Calculated properties

F-transfer step from adsorbed Al(CH<sub>3</sub>)F<sub>2</sub> to the Mo(110) surface, Al(CH<sub>3</sub>)F<sub>2</sub>* → Al(CH<sub>3</sub>)F* + F* | rev-vdW-DF2 | Al-F distance in the transition state (breaking bond) 3.14 Å | magnitude of the transition state's imaginary frequency (rigid slab) 19 cm-1 | net Bader charge on the adsorbate in the transition state -0.60 e | zero-point correction to the forward barrier -0.03 eV
the reaction AlF* → Al* + F* on Al/Rh-terminated RhAl(110) | rev-vdW-DF2 | Al-F distance in the transition state (breaking bond) 2.39 Å | magnitude of the transition state's imaginary frequency (rigid slab) 136 cm-1 | net Bader charge on the adsorbate in the transition state 0.19 e | zero-point correction to the forward barrier -0.03 eV